According to HSE06, SnI2Cl6 in I4/m has a calculated Eg (direct) of 1.66 eV.
According to r2SCAN, CaMgZn4As4 in P-3m1 has a ρ of 5.22 g/cm³, an energy above the convex hull of competing phases of 3 meV/atom and a cohesive energy of 2.73 eV per atom.
According to r²SCAN, from the Fermi surface, Y2Ir2AlGe3 in Immm has an average plasma frequency of 3.28 eV.
According to HSE06, Mg2NbN3 in P-1 has a calculated Eg (direct) of 2.33 eV.
According to RPBE against the same mixture, WCoB in Pnma (compare: mixture) has a ΔE_RPBE vs. competing-phase mixture of -43 meV/atom.
According to PBE, CaNb2O6 in C2/m has a calculated Eg (direct) of 3.71 eV.
According to PBE, MoBeZn in Imma has a ρ of 7.72 g/cm³, an energy above the convex hull of competing phases of 79 meV/atom, a cohesive energy of 3.81 eV per atom and a density of states at the Fermi level of 0.27 per eV per atom.
At the r2SCAN level, PdGe in Pm-3m shows a photon-energy span of the optically clear window above the lowest-lying plasmon mode of 0.00 eV, a width of the energy window where the principal components of Re ε differ in sign of 0.00 eV, a chroma √(a*² + b*²) of 28, a L* colour parameter of 89, a redness (a*) of -4 and a b* of 27.